Compound; Space group; System; Theory; Remark; ¹⁷⁷Hf HFC principal value A_ii (lowest in magnitude) [MHz]; Principal component of A(¹⁷⁷Hf) with the second-largest magnitude [MHz]; Hafnium-177 hyperfine interaction tensor eigenvalue farthest from zero [MHz]
ordered Hf₀.₅Zr₀.₅O₂; #7; complex of substitutional fluorine on the oxygen site and substitutional aluminum on the hafnium site, polar orthorhombic phase, Hf and Zr in alternate (001) planes, charge +1, spin 1/2, on the O site with 2 Hf and 1 Zr at a mean 2.11 Å, about C1 symmetry, nucleus: Hf with 7 O at 2.01 to 2.46 Å, 2.46 Å from the atom with the most spin; HSE06; "a lower, rearranged state exists; the isotropic part lacks core polarization"; -7.79; -8.16; -9.84
o-HfO₂; #29; complex of substitutional silicon on the hafnium site and substitutional silicon on the hafnium site, charge -1, spin 1/2, about C1 symmetry, nucleus: Hf with 7 O at 2.05 to 2.68 Å, 3.24 Å from the atom with the most spin; HSE06; "this charge is never the stable one; the electron may be partly the host's own; the isotropic part lacks core polarization"; 11.4; 11.6; 13.9